5-layer stack of BN in Ab Bc Cb Ba Ab stacking, stacking sequence read from the bottom up, capital letters denote anions
functional: r2SCAN+rVV10
remark: not checked against measurements
mean on-site electrostatic potential of layer 2 with respect to that of layer 1 (layers labeled from the bottom): 142.4 mV
2D electron density gained by layer 2 from layer 1 beneath it: -3.29 ×10¹² cm⁻²
mean on-site electrostatic potential of layer 3 with respect to that of layer 2 (layers labeled from the bottom): 6.4 mV
2D electron density gained by layer 3 from layer 2 beneath it: 0.01 ×10¹² cm⁻²
mean on-site electrostatic potential of layer 4 with respect to that of layer 3 (layers labeled from the bottom): 118.8 mV
2D electron density gained by layer 4 from layer 3 beneath it: -3.24 ×10¹² cm⁻²

7-layer WSe2 with AbA BcB CaC AbA BcB CaC AbA stacking, stacking sequence read from the bottom up, capital letters denote anions
functional: LDA
remark: not checked against measurements
mean on-site electrostatic potential of layer 2 with respect to that of layer 1 (layers labeled from the bottom): -52.6 mV
mean on-site electrostatic potential of layer 3 with respect to that of layer 2 (layers labeled from the bottom): -65.9 mV
mean on-site electrostatic potential of layer 4 with respect to that of layer 3 (layers labeled from the bottom): -65.3 mV
mean on-site electrostatic potential of layer 5 with respect to that of layer 4 (layers labeled from the bottom): -65.1 mV
mean on-site electrostatic potential of layer 6 with respect to that of layer 5 (layers labeled from the bottom): -65.4 mV
mean on-site electrostatic potential of layer 7 with respect to that of layer 6 (layers labeled from the bottom): -78.5 mV

5-layer stack of WS2 in AbA BcB CbC AcA CbC stacking, stacking sequence read from the bottom up, capital letters denote anions
functional: optB86b-vdW
remark: not checked against measurements
mean on-site electrostatic potential of layer 2 with respect to that of layer 1 (layers labeled from the bottom): -49.7 mV
mean on-site electrostatic potential of layer 3 with respect to that of layer 2 (layers labeled from the bottom): 0.1 mV
mean on-site electrostatic potential of layer 4 with respect to that of layer 3 (layers labeled from the bottom): 57.2 mV
mean on-site electrostatic potential of layer 5 with respect to that of layer 4 (layers labeled from the bottom): -63.9 mV

6-layer stack of H-MoTe2 in AbA BcB AbA BcB AbA BcB stacking, stacking sequence read from the bottom up, capital letters denote anions
functional: HSE06 on r2SCAN+rVV10 geometries
remark: not checked against measurements
mean on-site electrostatic potential of layer 2 with respect to that of layer 1 (layers labeled from the bottom): -40.9 mV
mean on-site electrostatic potential of layer 3 with respect to that of layer 2 (layers labeled from the bottom): 49.2 mV
mean on-site electrostatic potential of layer 4 with respect to that of layer 3 (layers labeled from the bottom): -49.2 mV
mean on-site electrostatic potential of layer 5 with respect to that of layer 4 (layers labeled from the bottom): 48.8 mV
mean on-site electrostatic potential of layer 6 with respect to that of layer 5 (layers labeled from the bottom): -57.4 mV

5-layer stack of MoS2 in AbA BcB CaC BcB AbA stacking, stacking sequence read from the bottom up, capital letters denote anions
functional: optB86b-vdW
remark: not checked against measurements
mean on-site electrostatic potential of layer 2 with respect to that of layer 1 (layers labeled from the bottom): -50.5 mV
mean on-site electrostatic potential of layer 3 with respect to that of layer 2 (layers labeled from the bottom): -58.0 mV
mean on-site electrostatic potential of layer 4 with respect to that of layer 3 (layers labeled from the bottom): 58.0 mV
mean on-site electrostatic potential of layer 5 with respect to that of layer 4 (layers labeled from the bottom): 50.5 mV